HSE06 predicts that LuScSe₂O₆F₂ (space group Pm) has a calculated band gap of 5.28 eV.